Calculations on interstitial Co at the Frank partial of interstitial type in Si (Fd-3m) (Burgers vector 1/3⟨111⟩, line along ⟨110⟩, fault plane (111), core structure: 5/7 ring, with every atom fourfold, one defect per 15.4 Å of line) with r2SCAN meta-GGA (remark: this method missed its lab check) yield a defect–dislocation binding energy at EF = EV + 0.16 eV, positive for attraction of 0.61 eV and a defect–dislocation binding energy at EF = EV + 0.42 eV, positive for attraction of 0.87 eV.
With r²SCAN on PBEsol geometries, we obtain for Al on Ir's site at the 1/2⟨110⟩ edge dislocation in Ir (Fm-3m) (Burgers vector 1/2⟨110⟩, line along ⟨112⟩, glide plane (111), one defect per 9.4 Å of line) (remark: this method missed its lab check in other metals) a defect–dislocation binding energy, positive for attraction of 0.48 eV.